Q: What does AFQMC on the volume (with the RPA's size correction and r2SCAN+rVV10's curve) give for RbAlP (C2/m)?
A: The V$_{AFQMC}$ is 25.32 Å³/atom and the B$_{AFQMC}$ is 36 GPa.